Computed values

tetragonal barium titanium oxide, carbon atom occupying a barium lattice site (CBa) | r2SCAN (remark: the perfect host is probably unstable at 0 K) | QTAIM charge of the C atom with the defect in the +2 charge state 2.30 e | QTAIM charge of the C atom with the defect in the 0 charge state 1.14 e
gamma-indium(II) selenide, carbon atom occupying a selenium lattice site (CSe), Wyckoff 3a site, 3-fold coordinated by In, mean neighbour distance 2.65 Å | r2SCAN+rVV10 | QTAIM charge of the C atom with the defect in the 0 charge state -1.07 e | QTAIM charge of the C atom with the defect in the -1 charge state -1.14 e